Calculated properties

formula	space group	system	method	remark	ballistic conductance normalized to the clean-film value in the same crystallographic direction
titanium disilicide	Fddd, orthorhombic	freestanding 1.07 nm thick membrane with (001) surface orientation, made, axes chosen so that a < b < c, 5-atomic-layer slab, ordered nitrogen overlayer on the upper surface, coverage 5.1 atoms nm⁻², 300 K, current in the [1-10] direction	r2SCAN meta-GGA	not checked against measurements; for the clean film: magnetic here, unlike the bulk, perhaps spuriously; for the clean film: functionals differ widely on its moments	0.978